Simulation summary

the study of doping limits (r2SCAN, against HSE06's band edges) predicts that columbite-type V2ZnO6 has an n-type Fermi-level pinning position below the conduction band edge of 0.487 eV and a Fermi-level limit for hole doping, measured upward from the top of the valence band of 1.92 eV.

the study of doping limits (r2SCAN+rVV10, against HSE06's band edges) gives tetragonal SnZnCuAgSe4 in I-4, no. 82 an n-type Fermi-level pinning position below the conduction band edge of 0.14 eV and a Fermi-level limit for hole doping, measured upward from the top of the valence band of 0.13 eV.

the study of doping limits (r2SCAN+rVV10, against HSE06's band edges) gives orthorhombic Zn2CdTe2Se in Cmc2_1, no. 36 an n-type Fermi-level pinning position below the conduction band edge of 0.06 eV, a Fermi-level limit for hole doping, measured upward from the top of the valence band of -0.47 eV and a higher of the two doping limits, each measured into the gap from its band edge of 0.06 eV.

the study of doping limits (r2SCAN+rVV10, against HSE06's band edges) predicts that NaAlP2S6 in Fdd2 has an n-type Fermi-level pinning position below the conduction band edge of 1.24 eV and a Fermi-level limit for hole doping, measured upward from the top of the valence band of 0.80 eV.